Simulation summary

## 1T-niobium(IV) selenide [P-3m1, trigonal]
rev-vdW-DF2 results
density of states within about 0.2 eV of the Fermi level: 0.581 states/eV per atom
mean Fermi velocity: 4.810 10⁵ m/s

## Pb3SnSe2Te2 [P4/mmm], -0.75% uniaxial strain along [110]
BLYP results
volume: 35 Å³ per atom

## Sn$_3$PtS$_7$Te [R3m, rhombohedral], +3% uniaxial deformation along [0001], cell otherwise fixed
SCAN results
calculated smallest direct gap: 0.741 eV

## ZrPd$_6$Ga [Cmmm, orthorhombic], Cmmm ordering
r²SCAN results
formation energy: -0.7 eV per atom

## Sr$_2$RuFeO$_6$ [C2/m, monoclinic], +1% uniaxial deformation along [100], cell otherwise fixed
GGA-PBEsol results
remark: doubtful: two programs disagree under PBEsol
magnetic moment: 0.6 μB per atom

## Ti$_2$V$_2$SiGe [I4mm, tetragonal], at the lattice parameters of Hf$_2$V$_2$SiGe
r²SCAN results
density of states within about 0.2 eV of the Fermi level: 0.584 states/eV per atom

## Ga$_2$Se$_2$Te [R3m, rhombohedral]
r²SCAN results
remark: doubtful: it includes the strain energy of another functional's geometry
formation energy: -0.4 eV per atom

## Al$_3$P$_2$As [P3m1, trigonal]
optB88-vdW results
volume: 22 Å³ per atom

## Sr2MnNbO6 [Fm-3m], started as Fm-3m
r²SCAN results
reflectance at 589 nm: 8.745 %
refractive index at 589 nm: 1.838
extinction coefficient at 589 nm: 0.045
refractive index at 193 nm: 1.382
extinction coefficient at 193 nm: 1.052

## HfNi$_2$Si$_2$ [I4/mmm, tetragonal], +0.5% uniaxial strain parallel to [110]
HSE06 results
density of states within about 0.2 eV of the Fermi level: 0.319 states/eV per atom

## Ca$_2$Ti$_2$O$_5$ [P4/mmm, tetragonal], at the lattice parameters of Sr$_2$Ti$_2$O$_5$
GGA-PBEsol results
density of states within about 0.2 eV of the Fermi level: 0.436 states/eV per atom
shear modulus (Hill average): 52.05 GPa
Young's modulus (Hill average): 135.1 GPa
elastic constant C11: 228.9 GPa
elastic constant C12: 164.1 GPa
elastic constant C13: 45.95 GPa

## GaNBr [C2/m, monoclinic]
r2SCAN+rVV10 results
remark: without LO-TO splitting
highest zone-center phonon: 2407 cm⁻¹

## MnNF [Pmn21], at 2 GPa
LDA results
volume: 9 Å³ per atom

## Sc3InGaN5 [Imm2]
LDA results
remark: doubtful: it includes the strain energy of another functional's geometry
formation energy: -1.6 eV per atom

## RbKSnCl$_6$ [I-4, tetragonal]
GGA-PBEsol results
bulk modulus: 12 GPa

## Mg$_2$Pt$_4$AlGa$_3$ [Pmm2, orthorhombic]
PET-OMAD-S (machine-learned potential) results
volume: 17 Å³ per atom

## C$_6$H$_8$Al$_2$O$_4$ [P-1, triclinic], -1% uniaxial strain parallel to [001]
B1WC results
calculated smallest direct gap: 4.517 eV

## Al4P3Bi [I-42m]
SOGGA11 results
remark: doubtful
hole mass (harmonic mean over directions): 0.263 m_e

## TlOBr [Pmmn]
HSE06+D3(BJ) results
calculated smallest direct gap: 1.922 eV

## ordered Ge$_{0.5}$Si$_{0.5}$O$_2$ [Cmmm, orthorhombic]
WC results
calculated band gap: 3.1 eV

## Cr$_5$Al$_2$CN$_2$ [R-3m, rhombohedral], collinear AFM, moments changing sign from one (11-20) plane to the next
GGA-PBEsol results
calculated band gap: 0.0 eV

## Cu$_2$VAlO$_4$ [P-3m1, trigonal]
CHGNet 0.3.0 (machine-learned potential) results
volume: 11 Å³ per atom

## BaIrCu$_2$ [R-3m, rhombohedral], at the lattice parameters of BaNiCu$_2$
GGA-PBEsol results
density of states within about 0.2 eV of the Fermi level: 0.570 states/eV per atom
mean Fermi velocity: 3.845 10⁵ m/s
shear modulus (Hill average): 28.68 GPa
Young's modulus (Hill average): 78.42 GPa
elastic constant C11: 230.9 GPa
elastic constant C12: 115.6 GPa

## Pd$_6$Cu$_2$B [Fm-3m, cubic], (001) in-plane biaxial strain of +3%
GGA-PBEsol results
density of states within about 0.2 eV of the Fermi level: 0.592 states/eV per atom
mean in-plane stress, positive in tension: 3.218 GPa